InGaZnO4 quenched into the amorphous state at 270 K ps⁻¹, O atom (bonded to 1 In, 1 Ga and 2 Zn; 3.83 Å from the defect) at an O vacancy (charge +2; the missing O was bonded to 1 In and 2 Zn; nearest metals Zn at 1.9 Å, Zn at 2.3 Å, In at 2.4 Å, Zn at 3.3 Å and In at 3.3 Å); r2SCAN (remark: such values missed their lab check; a learned potential made the glass; the sign means little, as η is near 1); C_Q(¹⁷O): 2.24 MHz; EFG asymmetry parameter η: 0.95
amorphous Ga2O3 (a-Ga2O3), O atom (bonded to 3 Ga; 2.71 Å from the defect) at an O vacancy holding one H (charge -1; as H on metal; the missing O was bonded to 3 Ga; nearest metals Ga at 1.7 Å, Ga at 1.8 Å, Ga at 2.5 Å, Ga at 3.0 Å and Ga at 3.7 Å); LAK on r2SCAN geometries (remark: such values missed their lab check; a learned potential made the glass; metals trap two of the electrons, and in HSE06 such forms are almost never as stable as charge +1); C_Q(¹⁷O): 5.26 MHz